Calculated properties

Calculations on Fe2RuGa3 (P4/mmm) with SevenNet-l3i5 (machine-learned potential) yield a formation energy of -0.14 eV/atom.
Calculations on Cd4ZnS3Se2 (Imm2) with HSE06 hybrid DFT yield a computed band gap of 1.74 eV.
Calculations on Al4LaY (F-43m) with HSEsol yield a density of states within about 0.2 eV of the Fermi level of 0.590 states/eV per atom.
With HSE06 hybrid DFT, we obtain for TiPdCuIn (F-43m) a computed band gap of 0.00 eV.
With r2SCAN+rVV10, we obtain for Pb5S4Te (R-3m) (remark: doubtful) a hole mass (harmonic mean over directions) of 0.138 m_e.
With HSE06 hybrid DFT, we obtain for In5AlN3P3 (P3m1) a lowest optical phonon at the zone centre (negative if imaginary) of 36.28 cm⁻¹.
Calculations on BaY3Pd (Pm-3m) with DFT (PBEsol) yield a bulk modulus of 45 GPa.
With r2SCAN+D3(BJ), we obtain for Sc5N4 (R-3m) a lowest optical phonon at the zone centre (negative if imaginary) of 97.14 cm⁻¹.
Calculations on Y3AuAg2 (P-3m1) with HSE06 hybrid DFT yield a lowest optical phonon at the zone centre (negative if imaginary) of 45.53 cm⁻¹.
Calculations on Ga3Al3N5As (P3m1) with r2SCAN meta-GGA yield a formation energy of -0.78 eV/atom.
With DFT-LDA, we obtain for RhPSe (P213) (at 10 GPa) a volume of 15.1 Å³/atom.
With DFT (PBEsol), we obtain for Au2InScSe3S (P1) a shear modulus (Hill average) of 13.31 GPa, a Young's modulus (Hill average) of 35.68 GPa, a Poisson's ratio (Hill average) of 0.340, a longitudinal speed of sound in a polycrystal of 2.741 km/s and a transverse speed of sound in a polycrystal of 1.350 km/s.
Calculations on KAs3 (I4/mcm) with HSE06 hybrid DFT (remark: doubtful: it includes the strain energy of another functional's geometry) yield a formation energy of 0.23 eV/atom.
With r2SCAN meta-GGA, we obtain for Ba3Pd3Zn3AlSi2 (Cm) (remark: without LO-TO splitting) a highest zone-center phonon of 325 cm-1.
Calculations on Ti3CuAl2 (P4/mmm) with EAM (force field) yield an elastic constant C44 of 39.65 GPa, a Poisson's ratio (Hill average) of 0.348, a longitudinal speed of sound in a polycrystal of 5.182 km/s, a transverse speed of sound in a polycrystal of 2.504 km/s and an elastic Debye temperature of 329.4 K.
Calculations on ZnHg2Cu3 (P-3m1) with HSE06 hybrid DFT yield a density of states within about 0.2 eV of the Fermi level of 0.194 states/eV per atom.
With HSEsol, we obtain for Cu2SiS3 (Imm2) a lowest optical phonon at the zone centre (negative if imaginary) of 74.42 cm⁻¹.
With HSE06 hybrid DFT, we obtain for Y3InS6 (R3) an electron effective mass of 0.83 m_e.
With r2SCAN meta-GGA, we obtain for Mn2OsSn (F-43m) (remark: doubtful) a lowest optical phonon at the zone centre (negative if imaginary) of 128.3 cm⁻¹.
Calculations on WMoRh2 (Cmmm) with PET-OMAD-S (machine-learned potential) yield a lowest optical phonon at the zone centre (negative if imaginary) of 76.35 cm⁻¹.
With DFT (PBEsol), we obtain for MgCaTe2 (P4/mmm) a lowest optical phonon at the zone centre (negative if imaginary) of 40.69 cm⁻¹.
With vdW-DF3-opt2, we obtain for HfAuLi2 (F-43m) a lowest optical phonon at the zone centre (negative if imaginary) of 121.8 cm⁻¹.
Calculations on HfSnO4 (C2/c) with rev-vdW-DF2 yield a computed band gap of 3.01 eV.
Calculations on La2Co3Ge (R-3m) with PBEsol+DMFT yield a largest lasting moment of a d shell in the paramagnet of 0.217 μB, a largest instantaneous moment of a d shell of 1.446 μB and a mass enhancement of the quasiparticles of 1.398.